Calculated properties

We ran RPBE on PaUAs4(001) [P2_1/m, monoclinic] and found that its H adsorption energy (RPBE) is 0.31 eV, its adsorption energy of CO calculated with the RPBE functional is -0.55 eV and its RPBE adsorption energy difference ΔE_H − ΔE_CO is 0.86 eV.